Simulation summary

Formula	Space group	System	Method	Remark	Vacuum work function [eV]
GaAl3N3Sb	-	neutral Sb vacancy defect (v_Sb) in a sheet, 32-atom simulation cell	hybrid DFT (HSE06)	doubtful	4.37
PdTl2	I4/mcm	(101) facet, film thickness 4.4 Å	DFT (PBEsol)	-	4.07
GaSb	-	(100) film, about 14 Å thick, with As for the outermost Sb	hybrid DFT (HSE06)	-	4.31
BaAgSi	P6_3/mmc	(11-20) facet, film thickness 8.7 Å	r2SCAN+SOC	-	3.17
IrNiCuAl	-	(110)-oriented film, with a thickness of about 8 Å	optB86b-vdW	-	5.04
L10 VPt	-	(110) facet, film thickness 5.7 Å	DFT (PBEsol)	-	4.80
Ta6RhPt5	Immm	(001) facet, film thickness 11.8 Å	hybrid DFT (HSE06)	-	4.47
Rh3GeBi2	Cmc2_1	(100) facet, film thickness 5.8 Å	r2SCAN+SOC	-	4.26
ZrCu3	P6_3/mmc	(0001) facet, film thickness 8.4 Å	WC	-	4.09
BeSe	-	As at the Se position (As_Se) in a sheet, dopant: As, 12.5%	hybrid DFT (HSE06)	doubtful	5.73
Zr3Ti3Ge2Si	P-62m	(10-10) facet, film thickness 12.1 Å	DFT (PBEsol)	-	3.64
Mg8Bi	I4/mmm	(100) facet, film thickness 4.9 Å	r2SCAN+SOC	-	3.54
La3Ta2N6	I4/mmm	(101) surface, 11.9 Å film	BEEF-vdW	-	2.84
AuAgSb	F-43m	(110) facet, film thickness 18.2 Å	hybrid DFT (HSE06)	-	4.86
MoIr3Al2	P4/mmm	(110) surface, 4.1 Å film	DFT (r2SCAN)	-	4.92
Au2CuSn3	P6_322	(11-20) facet, film thickness 7.4 Å	DFT (PBEsol)	-	4.29
SrIrCoB2	I-4m2	(100) surface, 3.7 Å film	BEEF-vdW	doubtful	4.80
Zr2CoGa3	P6_3/mmc	(10-10) facet, film thickness 9.0 Å	DFT (PBEsol)	-	3.74
Hf2ZnC	-	(10-10)-oriented film, roughly 8 angstroms thick, using the ordered phase's crystallographic axes	hybrid DFT (HSE06)	-	3.69
HfAgZn	-	(100)-oriented film, roughly 8 angstroms thick, using the ordered phase's crystallographic axes	DFT (r2SCAN)	-	3.83
Pt5Al	P4/mmm	(110) surface, 9.8 Å film	DFT (r2SCAN)	-	5.35
FeCo4	I4/m	(110) surface, 4.4 Å film	DFT (PBEsol)	-	4.39
Te2As2Se	-	neutral As vacancy defect (v_As) in a sheet, 60-atom simulation cell	DFT (r2SCAN)	doubtful: the cells may differ in a second way, such as a distortion that only some of them made, so their differences needn't come from the stated change	5.12
YbCr2Si2	I4/mmm	(100) surface, 7.4 Å film	DFT (PBEsol)	doubtful	4.21
VRu3	P6_3/mmc	(0001) facet, film thickness 6.3 Å	HISS	-	4.45
SiTe2	-	Sb at the Si position (Sb_Si) in a sheet, 1/8 substitution	hybrid DFT (HSE06)	-	4.98
Ru4FeIr4	I4/mmm	(110) facet, film thickness 11.3 Å	DFT (PBEsol)	-	5.26
WMoPt4	P4/mmm	(110) surface, 5.8 Å film	SCAN+rVV10	-	5.38
Hf2Pt2GaBi	I-42d	(110) facet, film thickness 6.7 Å	DFT (PBEsol)	-	4.23
CuInSn	F-43m	(110) facet, film thickness 17.8 Å	GAM	-	4.10
Y6PdCu5	Cmmm	(010) facet, film thickness 21.8 Å	DFT (r2SCAN)	-	3.22
orthorhombic NiGe	-	(010) facet, film thickness 5.1 Å	DFT (r2SCAN)	-	4.55